{"formula": "hexagonal LaCmBr3Cl3", "sg": "P-6", "case": "uniaxially strained by +1.5% along [11-20]", "xc": "HSE06", "largest spin moment on one atom [μB]": 6.788}
{"formula": "rhombohedral CoCr2O6Sn", "sg": "R3", "xc": "HSE06", "largest spin moment on one atom [μB]": 2.900}
{"formula": "FeGe2", "sg": "P4/mmm", "case": "spins alternating (001) planes", "xc": "AM05", "largest spin moment on one atom [μB]": 0.000, "experimental value": "FeGe2 (I4/mcm): ordered moment = 1 μB (for Fe, 4.2 K, approximate)"}
{"formula": "monoclinic BaCoO8SSe", "sg": "Cm", "case": "parallel magnetic moments", "xc": "PBE0", "largest spin moment on one atom [μB]": 2.738}
{"formula": "rhombohedral CaFeO6Sc2", "sg": "R-3", "xc": "SCAN", "largest spin moment on one atom [μB]": 1.752}
{"formula": "trigonal Ba2Fe3GaO8", "sg": "P3", "xc": "revTPSS", "remark": "not the ground state; doubtful: the run may have ended in a false, metastable or unconverged electronic or spin state", "largest spin moment on one atom [μB]": 3.721}
{"formula": "triclinic C12H8Br2CuN4", "sg": "P-1", "xc": "r2SCAN", "largest spin moment on one atom [μB]": 0.567}
{"formula": "HgMn3Se3Te", "sg": "P3m1", "xc": "PBEsol+SOC", "remark": "not the ground state", "largest spin moment on one atom [μB]": 4.377, "largest orbital moment on one atom, in size [μB]": 0.010}